Calculated properties

When Hf3Co8Ni [R3m] is calculated with DFT (r2SCAN), the avg. Bader vol. (Hf) is 13.2 Å³, the avg. Bader vol. (Co) is 12.9 Å³ and the avg. Bader vol. (Ni) is 13.7 Å³.